Computed values

Q: What does WC give for ordered Hf$_{0.75}$Zr$_{0.25}$N (No. 221) (remark: doubtful: it includes the strain energy of another functional's geometry)?
A: The mixing enthalpy with respect to Fm$\bar{3}$m ZrN and Fm$\bar{3}$m HfN is 0.429 meV atom⁻¹.

Q: What does LAK give for ordered Hf$_{0.5}$Zr$_{0.5}$N (No. 123) (remark: doubtful: it includes the strain energy of another functional's geometry)?
A: The mixing enthalpy with respect to Fm$\bar{3}$m ZrN and Fm$\bar{3}$m HfN is 4.284 meV atom⁻¹.